Within DFT-r2SCAN, PbGe (Pmma) (in the SnGe lattice) is found to have a density of states within about 0.2 eV of the Fermi energy of 0.179 states/eV per atom and a mean Fermi velocity ⟨v$_F$⟩ of 5.219 10⁵ m/s.

Within PET-MAD-S 1.6+D3(BJ) (machine-learned potential), CsRb2Ir3S6 (Cm) (-1% biaxial strain in the (001) plane) is found to have an E$_{strain}$ of 2.142 meV per atom and an average in-plane stress (tensile positive) of -1.647 GPa.

MgAg$_2$SnS$_4$ (P-42m) was studied in DFT-r2SCAN, where its mean atomic volume equals 24 Å³ per atom.

NaGdSe$_2$ (R-3m) ((0001) biaxial strain, ε = -1.6%) was studied in PET-OMat-S (machine-learned potential), where its minimum optical phonon frequency ω$_{min}$ at the Γ point (imaginary modes negative) equals 105.2 cm⁻¹.

MgTiPd$_2$ (Immm) was studied in DFT-PBEsol, where its mean atomic volume equals 15 Å³ per atom.

Within PET-MAD-S 1.6+D3(BJ) (machine-learned potential), ordered In$_{0.4}$Ga$_{0.6}$Sb (I-4m2) is found to have a bulk modulus of 47 GPa.

ordered WSi$_{0.5}$Ge$_{1.5}$ (C2) (in the Ti$_2$SiGe$_3$ lattice) was studied in DFT-PBEsol, where its calculated energy band gap equals 0.0 eV.

Within DFT-PBEsol, MoRhAl (Imm2) (on the lattice of MoRhCu) is found to have a density of states within about 0.2 eV of the Fermi energy of 0.612 states/eV per atom, a mean Fermi velocity ⟨v$_F$⟩ of 4.147 10⁵ m/s, a ħω_p (directional average) of 5.082 eV and an orientationally averaged ρλ figure of merit of 9.382 10⁻¹⁶ Ω m².